Task: estimate the DFT-PBE result for Ca2Au3Sb3O8 (R32) (on the lattice of Sr2Au3Sb3O8).
Answer: mean nearest-neighbour (NN) spacing 2.248 angstrom and mean distance between the calcium site and the 8 closest atoms 2.748 angstrom

Q: What does hybrid DFT (HSE06) give for ordered Ge0.75Si0.25 (P3m1, No. 156)?
A: The calculated Eg is 0.86 eV.